| crystal | space group | system | theory | result |
|---|---|---|---|---|
| monoclinic In₅GaAs₅Sb | Cm | neutral As self-interstitial (Asᵢ), periodic cell with 36 atoms | r2SCAN | largest shift of a host atom 1.345 Å |
| trigonal Mg₂Pd₄In₃ | P-3m1 | - | r2SCAN | lattice constant a 4.570 Å; lattice constant c 8.686 Å |
| triclinic Hf₂Ta₃NbC₆ | P-1 | neutral C self-interstitial (Cᵢ), 24-atom cell, chemical potentials of the pure elements | PBEsol | formation energy 5.12 eV |
| triclinic In₂AlGaSe₆ | P1 | - | r2SCAN | transverse speed of sound in a polycrystal 1.890 km/s; elastic Debye temperature 207.1 K |